DFT results

mBEEF run on TaMo3Se7Te in Cm, neutral Se vacancy (site 3 of 7), 24-atom cell finished: density of states within about 0.4 eV of the Fermi energy = 0.230 states/eV per atom
HSE06 run on Ta4FeP in P4/mcc, W substituting for Ta, 1 in 16 finished: density of states within about 0.4 eV of the Fermi energy = 0.492 states/eV per atom
BEEF-vdW run on Sc₄ZnN₃ in P6₃/mmc, hexagonal, carbon atom occupying a nitrogen lattice site (C_N) (site 2 of 2), 16.7% C finished: density of states within about 0.4 eV of the Fermi energy = 0.426 states/eV per atom
r²SCAN+rVV10 run on YNb₂Fe₂ in I4/mmm, tetragonal finished: density of states within about 0.4 eV of the Fermi energy = 0.677 states/eV per atom
r2SCAN run on LaLuB₄C₄ in P4/m, tetragonal finished: density of states within about 0.4 eV of the Fermi energy = 0.175 states/eV per atom, ΔH_mix relative to LuB₂C₂ (P4/mbm) and LaB₂C₂ (P4/mbm) = 33.77 meV atom⁻¹
r2SCAN run on WAl₃ in C2/m, monoclinic, zirconium atom occupying a tungsten lattice site (Zr_W) (11-fold site), 12.5% Zr finished: density of states within about 0.4 eV of the Fermi energy = 0.264 states/eV per atom
PBEsol run on Mn3N2 in P4/mmm, Ti substituting for Mn (5-fold site), 1 in 24 finished: density of states within about 0.4 eV of the Fermi energy = 0.634 states/eV per atom, spin polarization ratio near the Fermi energy = 0.31 %, total spin magnetic moment of the cell = 2.163 μ_B, largest single-site spin moment (m_max) = 2.519 μ_B
BEEF-vdW run on MgYPt₂P₂ in P6₃/mmc, hexagonal finished: density of states within about 0.4 eV of the Fermi energy = 0.360 states/eV per atom
HSE12 run on Al₄Ta₂C₅ in C2/m, monoclinic finished: density of states within about 0.4 eV of the Fermi energy = 0.088 states/eV per atom
r²SCAN+rVV10 run on ScIr₂NiB in P4/mmm, tetragonal, neutral boron vacancy (V_B), 30-atom cell finished: density of states within about 0.4 eV of the Fermi energy = 0.515 states/eV per atom
HISS run on Ti₅Si₃ in P6₃/mcm, hexagonal, iridium atom occupying a silicon lattice site (Ir_Si), 1 in 12 finished: density of states within about 0.4 eV of the Fermi energy = 0.433 states/eV per atom
HISS run on merenskyite (PdTe₂), boron atom occupying a tellurium lattice site (B_Te), 1 in 18 finished: density of states within about 0.4 eV of the Fermi energy = 0.329 states/eV per atom
HSE06 run on Fe₆In₂SnPb₃ in Imm2, orthorhombic (remark: not the ground state) finished: density of states within about 0.4 eV of the Fermi energy = 0.365 states/eV per atom, spin polarization ratio near the Fermi energy = -18.54 %, largest single-site spin moment (m_max) = 3.069 μ_B, ΔH_mix relative to Fe₃InSn₂ (P6/mmm) and Fe₃InPb₂ (P6/mmm) = 3.858 meV atom⁻¹
TM run on TiGaF₆ in R-3, rhombohedral, cobalt atom occupying a titanium lattice site (Co_Ti), 1 in 4 finished: density of states within about 0.4 eV of the Fermi energy = 0.153 states/eV per atom, spin polarization ratio near the Fermi energy = 97.24 %, total spin magnetic moment of the cell = 5 μ_B, largest single-site spin moment (m_max) = 2.742 μ_B
LDA run on CsCl-type MnPd, antimony atom occupying a manganese lattice site (Sb_Mn), 1 in 16 finished: density of states within about 0.4 eV of the Fermi energy = 0.685 states/eV per atom, spin polarization ratio near the Fermi energy = -1.48 %, total spin magnetic moment of the cell = 3.361 μ_B, largest single-site spin moment (m_max) = 3.658 μ_B
AM05 run on SrAg₄Zn in P-6m2, hexagonal finished: density of states within about 0.4 eV of the Fermi energy = 0.404 states/eV per atom
r2SCAN run on Ta₂Nb₄CN₅ in P-6m2, hexagonal, neutral nitrogen interstitial (Nᵢ), 48-atom cell finished: density of states within about 0.4 eV of the Fermi energy = 0.175 states/eV per atom
HISS run on BaPt₂Ga₂ in I4/mmm, tetragonal, neutral platinum antisite on the gallium site (Pt_Ga), 25-atom cell finished: density of states within about 0.4 eV of the Fermi energy = 0.410 states/eV per atom
r²SCAN+D3(BJ) run on Ag₁₁AuSn₄ in Pm, monoclinic, far pair (remark: doubtful) finished: density of states within about 0.4 eV of the Fermi energy = 0.276 states/eV per atom
PBEsol run on Hf4NbC4 in I4/m finished: density of states within about 0.4 eV of the Fermi energy = 0.385 states/eV per atom
PBEsol run on Sc₂FeAu in P4/mmm, tetragonal, neutral scandium vacancy (V_Sc), 32-atom cell finished: density of states within about 0.4 eV of the Fermi energy = 0.692 states/eV per atom
HSE06 run on Au₂CuSn in R3m, rhombohedral, zinc atom occupying a gold lattice site (Zn_Au) (11-fold site), 3.85% Zn (remark: doubtful) finished: density of states within about 0.4 eV of the Fermi energy = 0.240 states/eV per atom
AM05 run on YNiGe in Pnma, orthorhombic, tantalum atom occupying an yttrium lattice site (Ta_Y), 1 in 8 finished: density of states within about 0.4 eV of the Fermi energy = 0.574 states/eV per atom
vdW-DF3-opt2 run on PtAuAg₂ in Pmm2, orthorhombic, neutral silver vacancy (V_Ag) (next to 6 Ag, 2 Au and 4 Pt), 32-atom cell finished: density of states within about 0.4 eV of the Fermi energy = 0.414 states/eV per atom
LDA run on MgCd₂Ga in Cmcm, orthorhombic finished: density of states within about 0.4 eV of the Fermi energy = 0.319 states/eV per atom
PBEsol run on Cr₂AgS₄ in I4₁/amd, tetragonal, mercury atom occupying a silver lattice site (Hg_Ag), 1 in 4 finished: density of states within about 0.4 eV of the Fermi energy = 0.396 states/eV per atom, spin polarization ratio near the Fermi energy = 83.61 %, total spin magnetic moment of the cell = 21.07 μ_B, largest single-site spin moment (m_max) = 2.624 μ_B
LDA run on ZrTi₂AgN in P4/mmm, tetragonal, hafnium atom occupying a zirconium lattice site (Hf_Zr), 12.5% Hf finished: density of states within about 0.4 eV of the Fermi energy = 0.828 states/eV per atom
BEEF-vdW run on Y3Rh2NiIn3 in P31m finished: density of states within about 0.4 eV of the Fermi energy = 0.660 states/eV per atom
TPSS run on Ti₂Al₅ in I4/mmm, tetragonal finished: density of states within about 0.4 eV of the Fermi energy = 0.692 states/eV per atom
LDA run on Ti2AlC in R-3m finished: density of states within about 0.4 eV of the Fermi energy = 0.453 states/eV per atom
r2SCAN run on Pd₂Al in Pnma, orthorhombic, iron atom occupying a palladium lattice site (Fe_Pd) (site 2 of 2), 1 in 16 finished: density of states within about 0.4 eV of the Fermi energy = 0.362 states/eV per atom, spin polarization ratio near the Fermi energy = -11.73 %, total spin magnetic moment of the cell = 3.426 μ_B, largest single-site spin moment (m_max) = 3.176 μ_B
LDA run on Ca₂Fe₂Ge₂N in C2/m, monoclinic finished: density of states within about 0.4 eV of the Fermi energy = 0.512 states/eV per atom